Task: estimate the GW (G0W0@PBEsol) result for Li2ZrN2 (space group P-3m1, No. 164) (+2% uniaxial strain along [11-20]).
Answer: calculated band gap 2.65 eV

Q: What does WC give for ZrV (space group Pm-3m, No. 221)?
A: The calculated band gap is 0.00 eV.

Task: estimate the GW (G0W0@PBEsol) result for ScInAlN3 (space group P3m1, No. 156).
Answer: calculated band gap 2.95 eV

Task: estimate the GW (G0W0@PBE) result for ordered Sc0.5Al0.5N (space group P4/mmm, No. 123) (+1.2% uniaxial strain along [110]).
Answer: calculated band gap 1.72 eV

Q: What does PBE give for ZnO (space group F-43m, No. 216) (at 12 GPa)?
A: The calculated band gap is 0.78 eV.
Measurements on ZnO (zinc blende, F-43m) at ambient pressure find a band gap of 3.27 eV.

Q: What does PBE0@PBE give for ZrSiO4 (space group I41/amd, No. 141)?
A: The calculated band gap is 7.64 eV.
In the lab, it shows a band gap of 6.5 eV (body-centred tetragonal, approximate).

Task: estimate the PBEsol result for W3Ru (space group Pm-3m).
Answer: calculated band gap 0.00 eV

Q: What does HSE06@PBE give for defect chalcopyrite ZnGa2Se4 (space group I-4)?
A: The calculated band gap is 2.42 eV.
Measurements on ZnGa2Se4 (I-4) find a band gap of 2.2 eV (defect chalcopyrite, 298 K, approximate).

Q: What does PBEsol give for tetragonal BaO2 (space group I4/mmm, No. 139) (+1.5% shear strain between [110] and [001])?
A: The calculated band gap is 2.09 eV.

Q: What does LDA (VWN) give for zinc-blende GaAs (space group F-43m, No. 216) (+2.25% shear strain between [110] and [001]) (remark: doubtful: the gap is so narrow that the bands may be crossed or inverted)?
A: The calculated band gap is 0.07 eV.
When unstrained GaAs (F-43m) is measured, the band gap is 1.42 eV (300 K, bulk).

Q: What does HSEsol give for half-Heusler YNiSb (+3% uniaxial strain along [001], other dimensions held)?
A: The calculated band gap is 0.38 eV.

Q: What does LDA give for GaAlSb2 (space group P-4m2)?
A: The calculated band gap is 0.34 eV.

Q: What does HSE06 give for GeSi3 (space group P-4m2)?
A: The calculated band gap is 1.07 eV.

Task: estimate the PBE result for α-BeSO4 (-2% biaxial strain in the (001) plane).
Answer: calculated band gap 7.10 eV

Q: What does PBE give for Ta3Al5 (space group P4/mmm, No. 123)?
A: The calculated band gap is 0.00 eV.

Task: estimate the PBEsol result for Ti3AlC (space group Pm-3m) (-2.25% biaxial strain in the (001) plane, other dimensions held).
Answer: calculated band gap 0.00 eV